DFT results

crystal	system	functional	remark	¹⁷O NMR quadrupolar coupling parameter C_Q [MHz]
amorphous InGaZnO4	O atom (bonded to 3 In and 1 Ga; 3.72 Å from the defect) at interstitial H (charge -1; as a hydroxyl; nearest metals In at 2.4 Å, Zn at 2.5 Å, Ga at 2.6 Å, Zn at 2.9 Å and In at 3.0 Å)	LAK on r2SCAN geometries	such values missed their lab check; a learned potential made the glass; the structure isn't a minimum in HSE06; it may ionize in a larger cell; metals trap two of the electrons, and in HSE06 such forms are almost never as stable as charge +1	-3.99